Within r²SCAN, orthorhombic MnFe2CoNi2 (space group Pmmm, orthorhombic) (lattice fixed to that of MnFe2PtNi2) is found to have a density of states within about 0.2 eV of the Fermi level of 0.888 states/eV per atom, a spin polarisation near the Fermi level of -65.77 % and a largest spin moment on one atom of 3.679 μB.

Within r²SCAN-L, tetragonal MoCo2Ti (space group I4/mmm, tetragonal) (under 10 GPa) is found to have a density of states within about 0.2 eV of the Fermi level of 1.090 states/eV per atom and a mean Fermi velocity of 3.384 10⁵ m/s.

tetragonal MnCu4Cd5 (space group P4/mmm, tetragonal) was studied in MS-PBEl, where its density of states within about 0.2 eV of the Fermi level equals 0.310 states/eV per atom and its largest spin moment on one atom equals 3.951 μB.

orthorhombic ZrFeCo (space group Imma, orthorhombic) was studied in r²SCAN, where its density of states within about 0.2 eV of the Fermi level equals 0.801 states/eV per atom, its spin polarisation near the Fermi level equals -15.78 % and its largest spin moment on one atom equals 2.514 μB.